Computed values

Co1 La1 Si3 (space group I4mm), cell and coordinates from the r²SCAN meta-GGA / r²SCAN with spin–orbit coupling + Boltzmann transport with a constant relaxation time (remark: the same calculation in r2SCAN missed its lab check on Hall coefficients for a constant mean free path) / ordinary Hall coefficient for B ∥ a and ωcτ ≪ 1 at 295 K (RH < 0 for electrons): 0.877 ×10⁻¹⁰ m³/C / ordinary Hall coefficient R0 in the low-field limit (T = 295 K, H ∥ c, negative for electrons): 0.427 ×10⁻¹⁰ m³/C / directional mean of the ordinary Hall coefficient for ωcτ ≪ 1 at 295 K (RH < 0 for electrons): 0.727 ×10⁻¹⁰ m³/C
gaseous InH(NH3), name: amminehydridoindium / binary-encounter-Bethe (BEB) theory on Hartree-Fock orbitals with an ωB97M-V threshold (remark: not checked against measurements) / electron-impact TICS at 8 eV: 0.379 Å² / electron-impact TICS at 10 eV: 1.26 Å² / electron-impact TICS at 12 eV: 2.08 Å² / electron-impact TICS at 15 eV: 3.25 Å² / electron-impact TICS at 20 eV: 4.81 Å² / electron-impact TICS at 30 eV: 6.79 Å²
chlorine transfer from adsorbed Al(CH3CH(CH2)CH3)Cl to the Al-terminated Al3Ti(110) surface leaving adsorbed Al(CH3CH(CH2)CH3) / optB88-vdW//rev-vdW-DF2 (remark: this method puts whole depositions too far uphill) / ΔEr (each adsorbed species calculated separately): 0.26 eV
N adlayer on the Ru(10-15) surface, 1.35 nm² of surface per periodic cell / r²SCAN+rVV10//rev-vdW-DF2 (remark: the surface itself rearranges) / mean formation energy per adsorbate at 14.8 per nm², against N2(g): -0.19 eV / mean formation energy per adsorbate at 18.5 per nm², against N2(g): 0.12 eV / mean formation energy per adsorbate at 19.2 per nm², against N2(g): 0.20 eV
gaseous YI / ωB97M-V//PBE0-D3(BJ) / ground-state spin multiplicity: 1
clean RuAl(110), surface Ru atom (bonded to 6 Al and 4 Ru, and to C and Ga of the adsorbate; 0.2 Å above the adsorbate-free surface's top heavy atom) beside intact adsorbed GaEt3, adsorbate coverage of 1.00 per nm² / RPBE ΔSCF on r²SCAN+rVV10 geometries (remark: its lab check passed, but had no case like this; partly dissociated, with a bond stretched by over 18%; its calibration, in a metal, may not carry over; at best metastable, as a reacted form is lower) / EB(Ru 3d5/2) (EF = 0, calibrated to one experimental line): 278.95 eV
gas-phase reaction e + RhHCl2 → RhHCl⁺ + Cl + 2e with rearrangement of the fragment ion / PBE0-D3(BJ)//ωB97X-D3(BJ) (remark: not checked against measurements; a ground state's spin is unsure) / 0 K thermochemical threshold energy: 11.06 eV
gaseous MoCl5(SH) / PBE0-D3(BJ) / molecular dipole moment: 1.89 D / E_HOMO: -8.39 eV / calculated HOMO–LUMO gap: 2.99 eV / ZPVE: 44.6 kJ/mol / standard-state entropy at 298 K: 442 J/(mol K) / strongest IR band position (harmonic): 392 1/cm
hydrogen interstitial (H_i) in a-In-Ga-Zn-O with In:Ga:Zn = 1:2:1, charge: -1, H–Zn bond: 1.65 Å, H–Ga bond: 1.81 Å, nearest O to H: 2.43 Å / r2SCAN meta-GGA (remark: a learned potential made the glass; this method's wavenumbers just missed their lab check) / highest hydrogen mode frequency, harmonic: 1566 1/cm / QTAIM charge of H: -0.47 e
alpha-quartz silica, Cu in an interstitial position adjacent to O-site N, charge -1, spin 1/2, about C1 symmetry, nucleus: O with 2 Si at 1.61 to 1.62 Å, 3.11 Å from the atom with the most spin / r²SCAN on HSE06 geometries (remark: this charge is never the stable one; in a test radical the isotropic part was over 25% off the all-electron value) / ¹⁷O isotropic hyperfine coupling constant: -8.25 MHz / ¹⁷O anisotropic HFCC A_aniso (A∥ = A_iso + 2A_aniso): -1.02 MHz
low-density amorphous InGaZnO4 (5.24 g/cm³), O atom (bonded to 1 In, 1 Ga and 1 Zn at 1.81 to 2.04 Å), quenched sample no. 5, free of defects / r²SCAN with semicore states (remark: such values missed their lab check; a learned potential made the glass) / ¹⁷O quadrupole coupling C_Q (eQV_zz/h): 5.44 MHz
gas-phase reaction [Cu(OtBu)]2 → 2 Cu(OtBu) / CCSD(T)//PBE0-D3(BJ) (remark: not checked against measurements) / dissociation enthalpy (T = 298 K): 257.0 kJ/mol
a-InGaZnO (In:Ga:Zn = 2:3:1), In atom (bonded to 5 O at 2.11 to 2.21 Å) (the lower in coupling of 2 such), quenched sample no. 2, free of defects / HSE06 on r²SCAN geometries (remark: such values missed their lab check, which had only other elements; a learned potential made the glass) / QCC C_Q for In-115: -131 MHz
surface step CH2CO* + O* → CHCO* + OH* on the (111) face of nickel / r²SCAN+rVV10//rev-vdW-DF2 (remark: the same calculation in rev-vdW-DF2 missed its lab check) / activation barrier from reactants adsorbed at infinite separation: 0.98 eV
gas-phase reaction e + BeI2 → BeI + I⁺ + 2e / r²SCAN-D4//ωB97X-D3(BJ) (remark: not checked against measurements) / 0 K thermochemical threshold energy: 14.27 eV
VSi2 (space group P6222), (11-21) surface, outer planes as cut: VSi2/Si/VSi/VSi2 at depths of 0.0/1.4/1.5/1.8 Å / RPBE//rev-vdW-DF2 (remark: not checked against measurements) / specific surface energy: 2.33 J m-2
4H-silicon carbide (space group P63mc), C-site Fe, polytype 4H, Fe relaxed away from the quasi-cubic C position, defect charge +2, 2 unpaired electrons, phonon scattering by carriers excluded, mean over directions / HSE06 (partly with r²SCAN force constants) + T-matrix and Boltzmann transport (remark: the same calculation in r2SCAN missed its lab check on dopants that give free carriers; the defect's scattering is probably a little low; leaves out scattering by the defect's spin or reorientation; may not be converged in the phonon mesh; rough, as it's largely extrapolated to long waves; from a small supercell, whose images affect the defect strongly) / phonon heat conductivity for 1 × 10²¹ defects per cubic centimeter at 300 K: 67.0 W/m·K
gas-phase ion-pair formation e⁻ + Al(OiPr) → Al⁺ + OiPr⁻ + e⁻ / r²SCAN-D4//ωB97X-D3(BJ) (remark: not checked against measurements) / 0 K thermochemical threshold energy: 9.37 eV
unsupported (001) nanosheet comprising 6 cationic layers of m-ZrO2 (P21/c), each surface carrying 1 added NH3 per 27 Å² / one-shot HSE06 on r²SCAN+rVV10 orbitals and geometries (remark: not checked against measurements; sensitive to the arrangement of H; the k-mesh can miss a band edge) / mean ionization potential (IP) of the top and bottom surfaces: 6.71 eV / electron affinity averaged over both surfaces: 1.87 eV / calculated Eg (counting any surface states): 4.85 eV
oxygen vacancy in amorphous In–Zn–O (In:Zn = 5:1), 21 electron-trapping sites sampled, Fermi level at the CBM / HSE06 hybrid DFT (remark: a learned potential made the glass; not checked against measurements) / percentage of sites whose stable charge state is +2: 86 % / percentage of sites whose stable charge state is 0: 14 %
antipolar Pbca ZrO2 co-doped with 6.25% La and 3.12% Ge on the cation sublattice and charge-compensated by 1.56% vacancies on the O sublattice, no applied stress, one SQS realization with cell contents Zr29La2GeO63 / DFT-LDA (remark: not checked against measurements) / total energy difference with respect to the polar Pca2_1 polymorph: -9.7 meV per formula unit
(CH3)2NNH2(ads) → N(CH3)2(ads) + NH2(ads) on F-covered Ir(111), initial F coverage 9.7 atoms nm⁻², 1.03 nm² of surface per periodic cell / rev-vdW-DF2 (remark: not checked against measurements) / ΔEr (each adsorbed species calculated separately): -0.42 eV
zirconium nitride (ZrN) (space group Fm-3m), freestanding 0.66-nm-thick (111)-oriented thin film, 5 atomic planes thick, zirconium outermost on each side / PBEsol on rescaled r²SCAN geometries / density of states at the Fermi level: 0.787 states/(eV atom)
beta-silicon nitride (space group P63/m), H in an interstitial position adjacent to Si-site C, spin magnetic moments of 0 and 1 μB in charge states +1 and 0, respectively / HSE06 hybrid DFT (remark: one charge is never the lowest (negative U); such values missed their lab check) / relaxation energy in charge state +1, from the equilibrium geometry of charge state 0: 1.20 eV / relaxation energy in charge state 0, from the equilibrium geometry of charge state +1: 1.00 eV
2×1-reconstructed clean Si(001), reaction BH3(g) → BH2* + H* (dissociative adsorption; BH2 goes to the Ge atom and H to the Si atom) at the two atoms of one dimer (bare Si and bare Ge), cell cross-section 2.36 nm² parallel to the surface / RPBE//r²SCAN+rVV10 (remark: r2SCAN+rVV10 missed its lab check on barriers) / activation energy from the adsorbed state: 0.12 eV / transition-state energy relative to the separated reactants: -1.14 eV
cyclo[C(CH3)(SiH3)CHCHCHCH] adsorbed on Si-terminated PtSi(011) (axes b < a < c) / RPBE//rev-vdW-DF2 (remark: the same calculation in rev-vdW-DF2 missed its lab check) / Ead (negative = bound): -0.44 eV / ΔEf (vs. CH4(g), SiH4(g), H2(g)): 7.07 eV
Cl substituting for Al at the Σ9 (221)[1-10] symmetric tilt grain boundary in CsCl-type NiAl, one solute atom per 0.74 nm² / RPBE (remark: not checked against measurements; the cut leaves faces that lie above the crystal's plain ones) / change in Griffith work of interfacial separation per solute atom (Rice-Wang, negative if embrittling), solute at the energetically preferred site on either fracture surface: -3.65 eV
hexagonal boron nitride, B-site Ge / G0W0 from r²SCAN + r²SCAN+rVV10 relaxation energies (remark: the host's gap may be too narrow; not converged with the cell's size; not checked against measurements) / trap level Et − Ev (+/0): 3.21 eV / acceptor ionization energy (0/-): 3.50 eV
single SnSe sheet adopting the SnS crystal structure, under +2% uniaxial strain along the armchair direction, zigzag lattice constant fixed, relaxed from a polar initial structure / GGA-PBEsol (remark: not checked against measurements) / unit-cell length along the armchair direction: 4.321 angstrom / in-plane lattice constant along zigzag: 4.237 angstrom / vertical distance between the topmost and bottommost atoms: 2.69 angstrom / metal off-centring along the armchair axis: 0.159 angstrom / 2D in-plane polarisation: 152 pC/m / cation effective charge over the full polar displacement: 5.5 e
an adlayer of atomic Cl on Mo(321), 1.11 nm² cell / RPBE//rev-vdW-DF2 (remark: a forced packing, past saturation) / mean formation energy per adsorbate at 16.2 per nm², against Cl2(g): -1.02 eV
free-standing (110) film of 5 cation layers cut from zinc blende (F-43m) AlN, indices based on a 4.4 × 4.4 × 4.4 Å unit cell, bare surfaces / r²SCAN on r²SCAN+rVV10 geometries (remark: not checked against measurements) / specific surface energy (mean of both faces): 2.56 J m-2 / energy above the bulk wurtzite phase (P63mc): 906.6 meV per cation / energy of the crystal that it was cut from relative to the bulk wurtzite (P63mc) phase: 48.1 meV per cation / magnitude of the vacuum-level offset between the two faces: 0.00 eV
cell of 16 MgO formula units in the NaCl structure with 1 Be substituting for Mg, (111) thin film, +2% in-plane biaxial strain, Cm symmetry / r²SCAN+rVV10 (remark: not checked against measurements) / effective coordination number (ECoN) of Be: 3 / max. Be displacement from ideal site: 0.69 angstrom / max. O displacement from ideal site: 0.16 angstrom